Q: What does PBEsol give for Al2NiRu (No. 123) (biaxially strained by -2% in the (001) plane)?
A: The lowest optical-branch frequency at the BZ center (negative for an imaginary mode) is 176.9 cm^-1.

Q: What does MACE-MPA-0 (machine-learned potential) give for AlH4Na (No. 137)?
A: The lowest optical-branch frequency at the BZ center (negative for an imaginary mode) is -405.8 cm^-1.

Q: What does r²SCAN give for Ca2N2Zn (No. 139) (uniaxially strained by +2.4% along [110])?
A: The lowest optical-branch frequency at the BZ center (negative for an imaginary mode) is 146.8 cm^-1, the ⟨ε∞⟩ is 5.708 and the mean long-wavelength refractive index is 2.389.

Q: What does PBE+D3(BJ) give for 1T-HfS2 (No. 164)?
A: The lowest optical-branch frequency at the BZ center (negative for an imaginary mode) is 152.5 cm^-1, the ⟨ε∞⟩ is 9.031 and the mean long-wavelength refractive index is 3.005.
As measured, HfS2 (P-3m1) has an electronic permittivity of 6.2 (in the basal plane, infrared reflectivity) and a refractive index of 2.49.

Task: estimate the MACE-MPA-0 (machine-learned potential) result for KLiNa2O2 (No. 107).
Answer: lowest optical-branch frequency at the BZ center (negative for an imaginary mode) 41.26 cm^-1

Task: estimate the PBE result for an isolated sheet of S2Sn (biaxial in-plane strain ε = +0.75%).
Answer: lowest optical-branch frequency at the BZ center (negative for an imaginary mode) 186.1 cm^-1

Task: estimate the PBE result for Ga2HgS4 (No. 82) (using the HgGa2Se4 cell parameters).
Answer: lowest optical-branch frequency at the BZ center (negative for an imaginary mode) 40.06 cm^-1

Q: What does PBE give for lonsdaleite (C) (No. 194)?
A: The lowest optical-branch frequency at the BZ center (negative for an imaginary mode) is 526.5 cm^-1.